Simulation summary

Calculations on Ge substituting for Sb in Ga2Al2As3Sb (space group Pmm2) (1 in 4) with DFT-PBEsol yield a lattice constant a of 4.054 Å, a lattice constant b of 8.168 Å, a lattice constant c of 5.775 Å, a mean distance from the doped site to its 4 nearest neighbours of 2.440 Å and a change in volume per atom of -1.443 %.

With HSE06@PBE, we obtain for a neutral Ge vacancy defect (v_Ge) in monoclinic GeSi2O6 (space group #5) (simulation box of 36 atoms) a computed widest gap near the Fermi level of 3.418 eV, a computed gap between filled and empty levels of 1.268 eV, a net spin moment of the cell of 4 μB and a largest spin moment on one atom of 0.549 μB.

With DFT-r2SCAN, we obtain for the (1 0 0) face of orthorhombic TiSi (space group #65) (5.5 Å thick) a density of states within about 0.2 eV of the Fermi level of 0.804 states/eV per atom.

With DFT-r2SCAN, we obtain for the (1 1 0) face of tetragonal AlCo2Nb (space group #123) (5.9 Å thick) a density of states within about 0.2 eV of the Fermi level of 0.781 states/eV per atom.

With SCAN, we obtain for monoclinic Al8C3Si2Ge (space group #8) (remark: doubtful: it includes the strain energy of another functional's geometry) an energy of formation of 0.1 eV/atom.

Calculations on monoclinic Ni3CoGeSi3 (space group #6) with DFT-PBEsol yield a lattice constant a of 5.184 Å, a lattice constant b of 3.270 Å and a lattice constant c of 5.678 Å.

Calculations on the (0 0 1) face of monoclinic NiRuGe2 (space group #4) (14.2 Å thick) with optB86b-vdW yield a density of states within about 0.2 eV of the Fermi level of 0.537 states/eV per atom.

With DFT-PBEsol, we obtain for the (11-20) surface of ZrCrCN (space group P3m1) (9.1 Å film) a work function of 3.0 eV.